Calculated properties

crystal & symmetry & system & theory & remark & result \\
\hline
4H-SiC & - & $\mathrm{Ca_{Si}}$, 4H polytype, charge -1, spin 1/2, on the quasi-cubic site of Si, about Cs symmetry, nucleus: C with 3 Si at 1.80 to 1.81 Å and 1 Ca at 2.23 Å, 3.76 Å from the atom with the most spin, mean of 2 alike & r2SCAN on HSE06 geometries & in a test radical the isotropic part was over 25% off the all-electron value & ¹³C Fermi contact term a 5.44 MHz; ¹³C anisotropic hyperfine parameter b (A∥ = a + 2b) 4.90 MHz \\
C & Fd$\bar{3}$m & substitutional vanadium dopant, charge 0, spin 1/2, about D2d symmetry, nucleus: C with 4 C at 1.53 to 1.55 Å, 4.37 Å from the atom with the most spin, mean of 8 alike & HSE06 & - & ¹³C Fermi contact term a 0.72 MHz; ¹³C anisotropic hyperfine parameter b (A∥ = a + 2b) 0.23 MHz; integrated spin magnetization in the atom's Voronoi volume 0.000 electrons \\